Computed values

r²SCAN run on Co2MgSi [Fm-3m, #225] finished: density of states within about 0.2 eV of the Fermi level = 0.432 states/eV per atom, mean Fermi velocity = 2.837 10⁵ m/s, shear modulus (Hill average) = 110.3 GPa, Young's modulus (Hill average) = 276.8 GPa, elastic constant C11 = 312.1 GPa, elastic constant C12 = 125.2 GPa
r²SCAN run on MnPtNiAl [F-43m], at 4 GPa finished: density of states within about 0.2 eV of the Fermi level = 0.548 states/eV per atom, mean Fermi velocity = 5.436 10⁵ m/s, spin polarisation near the Fermi level = -40.13 %, largest spin moment on one atom = 3.821 μB
GAM run on Hf4InGa [Cmmm] finished: density of states within about 0.2 eV of the Fermi level = 0.404 states/eV per atom
r²SCAN run on In2CO [R-3m], +1.6% biaxial strain in the (0001) plane, other dimensions held finished: density of states within about 0.2 eV of the Fermi level = 0.102 states/eV per atom, energy relative to the unstrained cell = 6.944 meV/atom, mean in-plane stress, positive in tension = 4.801 GPa
PBEsol run on Hf2InO [P63/mmc, #194] finished: density of states within about 0.2 eV of the Fermi level = 0.630 states/eV per atom
PBEsol run on A15 Cr3Ge finished: density of states within about 0.2 eV of the Fermi level = 0.750 states/eV per atom
PBEsol run on CrRh4NiGa2 [P4/mmm, #123] finished: density of states within about 0.2 eV of the Fermi level = 1.041 states/eV per atom, spin polarisation near the Fermi level = -17.76 %, largest spin moment on one atom = 2.268 μB
TASK run on Zr3Ta2AlC2 [P3m1, #156] finished: density of states within about 0.2 eV of the Fermi level = 0.553 states/eV per atom
r²SCAN run on C15 LaNi2 finished: density of states within about 0.2 eV of the Fermi level = 0.565 states/eV per atom, shear modulus (Hill average) = 30.72 GPa, Young's modulus (Hill average) = 84.30 GPa, elastic constant C11 = 145.8 GPa, elastic constant C12 = 92.16 GPa, elastic constant C44 = 33.61 GPa
LDA run on Heusler MnCo2Si [Fm-3m] finished: density of states within about 0.2 eV of the Fermi level = 0.370 states/eV per atom, mean Fermi velocity = 4.395 10⁵ m/s, spin polarisation near the Fermi level = 56.42 %, largest spin moment on one atom = 2.850 μB; vs experiment: ordered moment = 3.57 μB (Heusler, for Mn)
PBEsol run on Nb2Ir3Co3 [P-6m2], on the lattice of Mo2Ir3Co3 finished: density of states within about 0.2 eV of the Fermi level = 0.712 states/eV per atom, spin polarisation near the Fermi level = 1.66 %, largest spin moment on one atom = 0.110 μB
PBEsol run on La4O3 [I4/mmm], +0.5% biaxial strain in the (001) plane finished: density of states within about 0.2 eV of the Fermi level = 0.709 states/eV per atom, energy relative to the unstrained cell = 0.724 meV/atom, mean in-plane stress, positive in tension = 0.993 GPa